We ran r2SCAN+rVV10 on C₈H₁₆N₂O₁₂Se₂V₂ in P1̄, no. 2 and found that its magnetization M is 0.00 μ_B/atom. When the zirconium iron boride ZrFeB₄ in Cmmm, no. 65 is calculated with r2SCAN, the magnetization M is 0.00 μ_B/atom. We ran r2SCAN+rVV10 on the calcium cerium selenide CaCe₂Se₄ in I4̄2d, no. 122 and found that its magnetization M is 0.00 μ_B/atom. When Ti₅Ga₃Al intermetallic in P6₃/mcm, no. 193 is calculated with r2SCAN, the magnetization M is 0.00 μ_B/atom. We ran r2SCAN+U on the potassium zinc cobalt fluoride K₂ZnCoF₆ in Fm3̄m, no. 225 and found that its magnetization M is 0.00 μ_B/atom. We ran r2SCAN on Fr3NpF7 in Cm and found that its magnetization M is 0.00 μ_B/atom. When the strontium lanthanum telluride Sr₅LaTe₆ in C2/m, no. 12 is calculated with r2SCAN+rVV10, the magnetization M is 0.00 μ_B/atom. We ran r2SCAN on the thallium copper iron selenide TlCuFeSe₂ in I4̄m2, no. 119 and found that its magnetization M is 0.00 μ_B/atom.